{"compound": "cubic HfN", "space_group": "Fm-3m", "system": "Cl diffusing interstitially, at the highest saddle point of the 3D migration path, Cl with 4 N and 4 Hf neighbors and host N off-site, while at the energy minimum Cl displaces one N and sits on its site", "method": "r2SCAN meta-GGA", "shortest chlorine-nitrogen distance [Å]": 2.23, "shortest chlorine-hafnium distance [Å]": 2.24, "Cl–vacancy distance (vacancy on the nearest ideal N site) [Å]": 1.29, "Cl hop length [Å]": 1.55}